First-principles data

## monoclinic La2AgS4 (space group P21/c)
r2SCAN meta-GGA results
maximum phonon frequency: 485 cm⁻¹
phonon band centre: 168 cm⁻¹
Debye temp. (from avg. phonon frequency): 322 K
largest phonon DOS gap: 185 cm⁻¹
energy of zero-point lattice vibrations: 31.2 meV atom⁻¹
constant-volume specific heat (Cv, 298 K): 0.317 kJ/(kg K)

## orthorhombic SrSnOTe (space group Pnma)
r2SCAN+rVV10 results
maximum phonon frequency: 574 cm⁻¹
phonon band centre: 171 cm⁻¹
Debye temp. (from avg. phonon frequency): 327 K
largest phonon DOS gap: 162 cm⁻¹
energy of zero-point lattice vibrations: 31.7 meV atom⁻¹
constant-volume specific heat (Cv, 298 K): 0.263 kJ/(kg K)

## rhombohedral Ca2BiSbO6 (space group R3)
r2SCAN meta-GGA results
maximum phonon frequency: 667 cm⁻¹
frequency of the uppermost LO branch as q → 0: 662 cm⁻¹
phonon band centre: 308 cm⁻¹
Debye temp. (from avg. phonon frequency): 592 K
largest phonon DOS gap: 40 cm⁻¹
energy of zero-point lattice vibrations: 57.4 meV atom⁻¹

## monoclinic Na3YBr6 (space group P21/c)
r2SCAN+rVV10 results
maximum phonon frequency: 241 cm⁻¹
frequency of the uppermost LO branch as q → 0: 241 cm⁻¹
phonon band centre: 108 cm⁻¹
Debye temp. (from avg. phonon frequency): 208 K
largest phonon DOS gap: 0 cm⁻¹
energy of zero-point lattice vibrations: 20.2 meV atom⁻¹